Simulation summary

According to PBE+D3(BJ), the (0001) surface of LiIn2 (P-3m1) (21.7 Å film) (remark: doubtful: it includes the strain energy of another functional's geometry) has a surface energy γ of 0.8 J/m2. At the RPBE level, a Rb2SnF6(11-20) slab (P-3m1) (9.3 Å thick film) (remark: doubtful: it includes the strain energy of another functional's geometry) shows a surface energy γ of 0.3 J/m2.